## MoSi2-type Zr2Pd in I4/mmm, r2SCAN-relaxed structure
r2SCAN + Boltzmann transport with a constant relaxation time results
remark: this method missed its lab check on Hall coefficients for a constant mean free path
ordinary Hall coefficient for B ∥ a and ωcτ ≪ 1 at 295 K (RH < 0 for electrons): 1.92 ×10⁻¹⁰ m³/C
295 K low-field ordinary Hall coefficient (B along c, electrons negative, holes positive): -2.28 ×10⁻¹⁰ m³/C
direction-averaged ordinary low-field Hall coefficient RH at 295 K (negative for electrons): 0.519 ×10⁻¹⁰ m³/C